Calculated properties

formula & symmetry & method & result \\
\hline
UPdGa & P$\bar{6}$2m & DFT-r2SCAN & electrons per atom (filled shells, Ga 4s) 1.1; band centre from the Fermi level (filled shells, Ga 4s) -6.41 eV; electrons per atom (filled shells, Ga 4p) 2.0; band centre from the Fermi level (filled shells, Ga 4p) -2.64 eV \\
CaLaMg$_{2}$In$_{2}$ & P$\bar{3}$m1 & DFT-r2SCAN & electrons per atom (filled shells, La 5d) 2.5; band centre from the Fermi level (filled shells, La 5d) -1.66 eV; electrons per atom (filled shells, La 4f) 0.1; band centre from the Fermi level (filled shells, La 4f) -0.92 eV; electrons per atom (filled shells, In 5s) 1.4; band centre from the Fermi level (filled shells, In 5s) -5.51 eV \\
triclinic bismuth nickel oxide & - & r2SCAN+U & electrons per atom (filled shells, Bi 6s) 1.5; band centre from the valence band top (filled shells, Bi 6s) -8.92 eV; electrons per atom (filled shells, Bi 6p) 1.2; band centre from the valence band top (filled shells, Bi 6p) -4.41 eV; electrons per atom (filled shells, Ni 3d) 8.2; band centre from the valence band top (filled shells, Ni 3d) -2.97 eV \\
TaMnB & Pmma & DFT-r2SCAN & electrons per atom (filled shells, Ta 5d) 3.9; band centre from the Fermi level (filled shells, Ta 5d) -3.23 eV; electrons per atom (filled shells, Mn 3d) 5.9; band centre from the Fermi level (filled shells, Mn 3d) -1.99 eV; electrons per atom (filled shells, B 2p) 2.7; band centre from the Fermi level (filled shells, B 2p) -4.01 eV \\
Ti$_{6}$ZnBi & Pm$\bar{3}$ & DFT-r2SCAN & electrons per atom (filled shells, Bi 6p) 3.8; band centre from the Fermi level (filled shells, Bi 6p) -4.08 eV \\
V3Ir5 & Amm2 & DFT-r2SCAN & electrons per atom (filled shells, V 3d) 3.9; band centre from the Fermi level (filled shells, V 3d) -2.17 eV; electrons per atom (filled shells, Ir 5d) 7.9; band centre from the Fermi level (filled shells, Ir 5d) -3.66 eV \\
Au$_{8}$Zn$_{5}$Ga & I$\bar{4}$ & DFT-r2SCAN & electrons per atom (filled shells, Au 5d) 9.8; band centre from the Fermi level (filled shells, Au 5d) -4.74 eV; electrons per atom (filled shells, Zn 3d) 10; band centre from the Fermi level (filled shells, Zn 3d) -7.70 eV; electrons per atom (filled shells, Ga 4s) 1.6; band centre from the Fermi level (filled shells, Ga 4s) -6.21 eV \\
Cs$_{3}$Tl(SO$_{4}$)$_{2}$ & P$\bar{3}$m1 & DFT-r2SCAN & electrons per atom (filled shells, Cs 5p) 5.9; band centre from the valence band top (filled shells, Cs 5p) -6.28 eV; electrons per atom (filled shells, Tl 6s) 1.9; band centre from the valence band top (filled shells, Tl 6s) -2.48 eV; electrons per atom (filled shells, Tl 6p) 0.5; band centre from the valence band top (filled shells, Tl 6p) -5.15 eV \\
Na2ThGeSe4 & P2/m & r2SCAN+rVV10 & electrons per atom (filled shells, Se 4p) 4.7; band centre from the valence band top (filled shells, Se 4p) -2.19 eV \\
Y$_{6}$RhAl$_{2}$ & P$\bar{6}$2m & DFT-r2SCAN & electrons per atom (filled shells, Y 4d) 2.0; band centre from the Fermi level (filled shells, Y 4d) -1.39 eV; electrons per atom (filled shells, Rh 4d) 8.4; band centre from the Fermi level (filled shells, Rh 4d) -2.56 eV; electrons per atom (filled shells, Al 3p) 2.5; band centre from the Fermi level (filled shells, Al 3p) -1.43 eV \\
Ce(AsO$_{4}$)F & Pnma & DFT-r2SCAN & electrons per atom (filled shells, Ce 5d) 1.3; band centre from the valence band top (filled shells, Ce 5d) -3.10 eV; electrons per atom (filled shells, Ce 4f) 0.8; band centre from the valence band top (filled shells, Ce 4f) -1.51 eV; electrons per atom (filled shells, As 4s) 0.5; band centre from the valence band top (filled shells, As 4s) -7.71 eV \\
ordered Zr$_{0.5}$Ti$_{0.5}$Pd$_{7}$ & P4/mmm & DFT-r2SCAN & electrons per atom (filled shells, Zr 4d) 2.7; band centre from the Fermi level (filled shells, Zr 4d) -3.25 eV; electrons per atom (filled shells, Ti 3d) 2.6; band centre from the Fermi level (filled shells, Ti 3d) -2.57 eV; electrons per atom (filled shells, Pd 4d) 9.3; band centre from the Fermi level (filled shells, Pd 4d) -2.71 eV \\
Ca$_{5}$Au$_{2}$Zn & I4/mcm & DFT-r2SCAN & electrons per atom (filled shells, Au 5d) 9.8; band centre from the Fermi level (filled shells, Au 5d) -4.95 eV; electrons per atom (filled shells, Zn 3d) 10; band centre from the Fermi level (filled shells, Zn 3d) -7.09 eV \\
MgAg2Zn6 & Immm & DFT-r2SCAN & electrons per atom (filled shells, Ag 4d) 9.9; band centre from the Fermi level (filled shells, Ag 4d) -5.32 eV; electrons per atom (filled shells, Zn 3d) 10; band centre from the Fermi level (filled shells, Zn 3d) -7.69 eV \\
Ba$_{2}$AgSb$_{2}$ & C2/m & r2SCAN+rVV10 & electrons per atom (filled shells, Ba 5p) 6.0; band centre from the Fermi level (filled shells, Ba 5p) -14.15 eV; electrons per atom (filled shells, Ag 4d) 9.9; band centre from the Fermi level (filled shells, Ag 4d) -5.39 eV; electrons per atom (filled shells, Sb 5s) 1.8; band centre from the Fermi level (filled shells, Sb 5s) -9.27 eV \\
NaSbBr$_{4}$ & C2/c & r2SCAN+rVV10 & electrons per atom (filled shells, Sb 5s) 1.9; band centre from the valence band top (filled shells, Sb 5s) -7.45 eV; electrons per atom (filled shells, Sb 5p) 2.2; electrons per atom (filled shells, Br 4p) 5.4; band centre from the valence band top (filled shells, Br 4p) -1.88 eV \\
Y$_{2}$AgZn$_{4}$Ga$_{3}$ & P$\bar{4}$m2 & DFT-r2SCAN & electrons per atom (filled shells, Ga 4s) 1.4; band centre from the Fermi level (filled shells, Ga 4s) -6.79 eV; electrons per atom (filled shells, Ga 4p) 3.1; band centre from the Fermi level (filled shells, Ga 4p) -2.78 eV \\
Pu$_{4}$Sn$_{3}$O$_{4}$ & I4/mmm & DFT-r2SCAN & electrons per atom (filled shells, Sn 5p) 2.6; band centre from the Fermi level (filled shells, Sn 5p) -2.07 eV; electrons per atom (filled shells, O 2p) 4.6; band centre from the Fermi level (filled shells, O 2p) -5.26 eV \\
Ag$_{2}$WO$_{4}$ (silver tungsten oxide) & Pnnm & DFT-r2SCAN & electrons per atom (filled shells, Ag 4d) 9.8; band centre from the valence band top (filled shells, Ag 4d) -2.06 eV; electrons per atom (filled shells, W 5d) 3.1; band centre from the valence band top (filled shells, W 5d) -4.97 eV; electrons per atom (filled shells, O 2p) 4.9; band centre from the valence band top (filled shells, O 2p) -3.48 eV \\
C$_{22}$H$_{32}$CuF$_{2}$N$_{4}$O$_{6}$ & P$\bar{1}$ & r2SCAN+rVV10 & electrons per atom (filled shells, C 2p) 2.7; band centre from the valence band top (filled shells, C 2p) -5.93 eV; electrons per atom (filled shells, O 2p) 4.8; band centre from the valence band top (filled shells, O 2p) -3.97 eV; electrons per atom (filled shells, F 2p) 5.3; band centre from the valence band top (filled shells, F 2p) -6.85 eV \\
NH$_{4}$RbBr$_{2}$ & I4$_{1}$/amd & DFT-r2SCAN & electrons per atom (filled shells, Br 4p) 5.8; band centre from the valence band top (filled shells, Br 4p) -0.36 eV \\
Pd$_{6}$Ge$_{2}$S & P$\bar{6}$2m & DFT-r2SCAN & electrons per atom (filled shells, S 3p) 4.4; band centre from the Fermi level (filled shells, S 3p) -5.61 eV \\
U$_{4}$Os$_{7}$Ge$_{6}$ & Im$\bar{3}$m & DFT-r2SCAN & electrons per atom (filled shells, U 6d) 2.9; band centre from the Fermi level (filled shells, U 6d) -3.93 eV; electrons per atom (filled shells, U 5f) 3.0; band centre from the Fermi level (filled shells, U 5f) -1.02 eV; electrons per atom (filled shells, Os 5d) 6.9; band centre from the Fermi level (filled shells, Os 5d) -2.98 eV \\
CsScSn2F8 & P-1 & DFT-r2SCAN & electrons per atom (filled shells, Sn 5p) 0.9; band centre from the valence band top (filled shells, Sn 5p) -3.48 eV; electrons per atom (filled shells, F 2p) 5.6; band centre from the valence band top (filled shells, F 2p) -3.98 eV \\